r2SCAN with a full core hole run on In-Ga-Zn oxide (amorphous, 3:2:1 metal atomic ratio), O atom (neighbours In at 2.09 Å (which has 5 O), In at 2.09 Å (5 O), Zn at 2.17 Å (5 O), In at 2.39 Å (7 O)), quenched structure 6, no defects, broadening of 1 eV, energy axis shifted so the ZnO peak matches experiment (remark: such values missed their lab check; a learned potential made the glass) finished: peak energy of the O K-edge absorption (5th of 5 peaks) = 546.0 eV
r2SCAN with a full core hole run on amorphous In-Zn oxide (In:Zn = 1:2), O atom (neighbours Zn at 1.98 Å (which has 4 O), Zn at 1.99 Å (4 O), Zn at 2.00 Å (4 O), In at 2.08 Å (5 O); 2.38 Å from the defect) at an O vacancy (charge +2; the missing O was bonded to 2 In and 2 Zn; nearest metals In at 2.4 Å, Zn at 2.5 Å, Zn at 2.7 Å, In at 2.8 Å and Zn at 2.9 Å), 1 eV broadening, energy scale calibrated to ZnO's measured peak (remark: such values missed their lab check; a learned potential made the glass; includes a lasting rearrangement of the glass) finished: peak energy of the O K-edge absorption (5th of 5 peaks) = 547.3 eV
LAK with a full core hole on r2SCAN geometries run on In-Ga-Zn oxide (amorphous, 4:2:3 metal atomic ratio), O atom (neighbours Ga at 1.87 Å (which has 4 O), In at 2.13 Å (6 O), In at 2.16 Å (5 O)), quenched structure 6, no defects, broadening of 1 eV, energy axis shifted so the ZnO peak matches experiment (remark: such values missed their lab check; a learned potential made the glass) finished: peak energy of the O K-edge absorption (5th of 5 peaks) = 545.5 eV
r2SCAN with half a core hole run on In-Ga-Zn oxide (amorphous, 1:3:6 metal atomic ratio), O atom (neighbours Zn at 1.86 Å (which has 4 O), Zn at 1.89 Å (4 O), Zn at 1.89 Å (4 O)), quenched structure 7, no defects, broadening of 1 eV, energy axis shifted so the ZnO peak matches experiment (remark: such values missed their lab check; a learned potential made the glass) finished: peak energy of the O K-edge absorption (5th of 5 peaks) = 545.2 eV